Simulation summary

| compound | symmetry | theory | remark | result |
|---|---|---|---|---|
| Cs$_2$TiCl$_4$Br$_2$ | C2/m, No. 12 | r2SCAN | doubtful | harmonic average of the effective mass of holes over crystal directions 2.829 mₑ |
| MgInAlSe$_4$ | I-4, No. 82 | BLYP | - | harmonic average of the effective mass of holes over crystal directions 1.637 mₑ |
| ordered Cd$_{0.6}$Hg$_{0.4}$S$_{0.2}$Te$_{0.8}$ | R3m, No. 160 | r2SCAN | doubtful: the gap is so narrow that the bands may be inverted | harmonic average of the effective mass of holes over crystal directions 0.069 mₑ |
| RbICl$_2$ | P6$_3$/mmc, No. 194 | SCAN+rVV10 | - | harmonic average of the effective mass of holes over crystal directions 2.334 mₑ |
| ordered Hg$_{0.25}$Zn$_{0.75}$Se$_{0.5}$Te$_{0.5}$ | Pm, No. 6 | AM05 | doubtful: the gap is so narrow that the bands may be inverted | harmonic average of the effective mass of holes over crystal directions 0.092 mₑ |
| BaAu$_2$SiSe$_4$ | I222, No. 23 | PBEsol | - | harmonic average of the effective mass of holes over crystal directions 0.321 mₑ; G$_H$ 9.65 GPa; E$_{VRH}$ 26.39 GPa; VRH Poisson's ratio 0.368; polycrystalline longitudinal elastic wave velocity v$_l$ 2.587 km s⁻¹ |
| Al$_6$PSb$_5$ | Pmm2, No. 25 | PBEsol | - | harmonic average of the effective mass of holes over crystal directions 0.279 mₑ; G$_H$ 30.97 GPa; E$_{VRH}$ 78.80 GPa; VRH Poisson's ratio 0.272; H$_V$ (empirical estimate) 4.677 GPa |
| AgGaP2Se6 | C2 | HLE17 | - | harmonic average of the effective mass of holes over crystal directions 0.825 mₑ |
| In3P2Sb | Cm | AK13 | - | harmonic average of the effective mass of holes over crystal directions 0.169 mₑ |
| LiNbRhTl | F-43m, No. 216 | MS-B86bl | - | harmonic average of the effective mass of holes over crystal directions 0.339 mₑ |
| Tl$_2$SCl$_6$ | Immm, No. 71 | HISS | doubtful | harmonic average of the effective mass of holes over crystal directions 2.589 mₑ |
| MgPb$_4$Se$_2$Te$_3$ | R3m, No. 160 | PBEsol | - | harmonic average of the effective mass of holes over crystal directions 0.648 mₑ |
| CuAl2AsTe2 | I-4m2 | PBEsol | - | harmonic average of the effective mass of holes over crystal directions 0.236 mₑ; G$_H$ 28.87 GPa; E$_{VRH}$ 75.06 GPa; C$_{11}$ 108.1 GPa; C$_{12}$ 30.68 GPa |
| B3NP2 | Imm2 | PBEsol | - | harmonic average of the effective mass of holes over crystal directions 0.283 mₑ; G$_H$ 189.9 GPa; E$_{VRH}$ 436.5 GPa; VRH Poisson's ratio 0.149; H$_V$ (empirical estimate) 28.67 GPa |
| Rb$_4$HIBr$_2$ | P2/m, No. 10 | r²SCAN+rVV10 | doubtful | harmonic average of the effective mass of holes over crystal directions 6.846 mₑ |
| CuCdAlS$_3$ | Cm, No. 8 | LDA | - | harmonic average of the effective mass of holes over crystal directions 0.896 mₑ |
| Au2HgGeS2Te2 | C2 | optB88-vdW | doubtful | harmonic average of the effective mass of holes over crystal directions 0.828 mₑ |
| Ba5Sb2OTe | P4/mmm | PBEsol | - | harmonic average of the effective mass of holes over crystal directions 0.203 mₑ; G$_H$ 19.68 GPa; E$_{VRH}$ 49.84 GPa; C$_{11}$ 70.32 GPa; C$_{12}$ 21.18 GPa |
| SrBeAsH | P3m1, No. 156 | HLE16 | - | harmonic average of the effective mass of holes over crystal directions 1.481 mₑ |
| Li2ZnSnSTe3 | Cm | r2SCAN | doubtful | harmonic average of the effective mass of holes over crystal directions 0.697 mₑ |
| Li$_2$MgPbSe$_3$S | P1, No. 1 | N12 | - | harmonic average of the effective mass of holes over crystal directions 0.569 mₑ |
| NbRuBi | F-43m, No. 216 | rSCAN | - | harmonic average of the effective mass of holes over crystal directions 0.647 mₑ |
| ordered AuInSe$_{0.5}$S$_{1.5}$ | Cm, No. 8 | PBEsol | - | harmonic average of the effective mass of holes over crystal directions 0.874 mₑ; G$_H$ 8.07 GPa; E$_{VRH}$ 21.66 GPa; VRH Poisson's ratio 0.342; polycrystalline longitudinal elastic wave velocity v$_l$ 2.289 km s⁻¹ |
| Al4SiGe3O14 | R-3m | r²SCAN+D3(BJ) | - | harmonic average of the effective mass of holes over crystal directions 1.093 mₑ |
| Al$_2$GeSe | I-42d, No. 122 | r2SCAN | - | harmonic average of the effective mass of holes over crystal directions 0.531 mₑ |
| InBiSe | P21/m | v2-sregTM | - | harmonic average of the effective mass of holes over crystal directions 0.448 mₑ |
| ordered RbNa$_{0.5}$Li$_{0.5}$ZnSe$_2$ | C222, No. 21 | PBEsol | doubtful | harmonic average of the effective mass of holes over crystal directions 1.121 mₑ |
| Mg$_3$Zn$_2$HgS$_6$ | P3m1, No. 156 | optB86b-vdW | - | harmonic average of the effective mass of holes over crystal directions 0.499 mₑ |
| GaSb$_2$BP$_4$ | Pm, No. 6 | MGGAC | - | harmonic average of the effective mass of holes over crystal directions 0.836 mₑ |
| Rb3HCl2 | P-3m1 | PBEsol | doubtful | harmonic average of the effective mass of holes over crystal directions 7.128 mₑ |
| YGa4AlP6 | P3m1 | r2SCAN | - | harmonic average of the effective mass of holes over crystal directions 0.378 mₑ |
| CsKCdO$_2$ | C2/m, No. 12 | r²SCAN+D3(BJ)-ATM | - | harmonic average of the effective mass of holes over crystal directions 2.567 mₑ |